Computed values

At the r2SCAN+rVV10 level, an O atom (in a molecule with no bond to the surface; bonded to C; accepting an H bond from O) of intact adsorbed butanal on α-cristobalite SiO2 (101) with a trimethylsiloxy grafting density of 2.4 nm⁻² and a surface OH density of 2.4 nm⁻² (coverage 0.61 × 10¹⁴ cm⁻²) (remark: one of several forms of this termination; at best metastable, as a reacted form is lower) shows a r(O-C) of 1.22 Å, a H···A hydrogen-bond length (accepted from O) of 1.69 Å and a vertical offset Δz from the highest non-H atom of the pre-adsorption surface of -1.7 Å.

According to PBEsol on r2SCAN geometries, gallium interstitial in amorphous WO3 (Fermi level in the centre of the gap) (remark: not checked against measurements; a learned potential made the glass) has a q of the most stable charge state of 3 e.